Simulation summary

## O-deficient site (V_O) with 2 H added, close to the a-HfO2/a-In3GaZn2O8 interface, 0.1 Å into the a-HfO2 from interface 1
DFT-r2SCAN results
remark: one site in one model; a lower structure may be missing; the passivant doesn't stay bonded at the defect; a nearby site is lower; a lower state of another sort isn't counted; not checked against measurements
E_B (bound if positive) relative to 2 separate interstitial H atoms at 5.6 Å in a-HfO2, for E_F = E_VBM(a-In3GaZn2O8): 0.13 eV
binding energy of 2 H atoms relative to separate interstitials 5.6 Å into amorphous HfO2 (positive if bound), Fermi level in the middle of the amorphous In3GaZn2O8 band gap: 0.13 eV
energy gained by binding 2 separate interstitial H atoms from 5.6 Å into a-HfO2 (positive if bound), E_F at the bottom of the a-In3GaZn2O8 conduction band: 0.13 eV